Simulation summary

[r2SCAN+U] Zn3Mo2O9 (space group P21/m), (010) surface: surface energy σ = 0.50 J/m^2
[HSE] CdZn3Ni36O40 (cadmium zinc nickel oxide) (space group P-1, triclinic) (remark: the magnetic order is undecided): magnetic moment = 0.10 Bohr magnetons per atom
[r²SCAN] half-Heusler SnPtZr, (331)-oriented surface (remark: may be polar): surface energy σ = 1.94 J/m^2
[a learned potential, on slabs that it relaxed and DFT didn't] NdMnO4 (neodymium manganese oxide) (space group I41/amd, tetragonal): mean surface energy γ of the equilibrium morphology (slabs relaxed by ML force field, not by DFT) = 0.77 J/m^2, fractional contribution of the dominant facet family to the Wulff surface area, using MLFF-relaxed rather than DFT-relaxed slabs = 68 %, equilibrium morphology flatness from MLFF-optimised slabs without DFT re-optimisation = 1, Wulff shape elongation (MLIP-relaxed slabs, no DFT relaxation) = 1.92, Wulff shape sphericity (MLIP-relaxed slabs, no DFT relaxation) = 0.83
[DFT-LDA] AlB2-type zirconium diboride (space group P6/mmm, hexagonal), (10-12)-oriented surface: surface energy σ = 3.92 J/m^2
[the study of adsorption in HSE06+D4 (starting from r2SCAN's structures)] AlB2-type HfB2 (space group P6/mmm), (10-11) surface: CO adsorption energy (HSE06+D4) = -1.68 eV
[the study of doping limits (r2SCAN, against HSE06's band edges)] ZnGeAsP (space group I212121, orthorhombic): E_CBM − E_pin for n-type doping = 0.423 eV, p-type dopability limit above the valence band edge = -0.27 eV
[HSE06 fit to orders, Monte Carlo] perovskite gadolinium manganite, transition: Curie: Curie temperature from HSE06 energy mapping = 51 K
[r²SCAN] TaW3B4 (tantalum tungsten boride) (space group Pmm2, orthorhombic): magnetic moment = 0.00 Bohr magnetons per atom
[r2SCAN, against HSE06's band edges] Y3Si6N11 (space group P4bm), interstitial O: acceptor CTL w.r.t. VBM = 1.74 eV, depth of the defect's deepest level from the nearer band edge = 1.74 eV
[r2SCAN+rVV10] Sr2ZnS3 (strontium zinc sulfide) (space group Pnma, orthorhombic): magnetic moment = 0.00 Bohr magnetons per atom
[r²SCAN] Pt2Te (platinum telluride) (space group P63/mmc, hexagonal), (11-22)-oriented surface: electron work function = 4.87 eV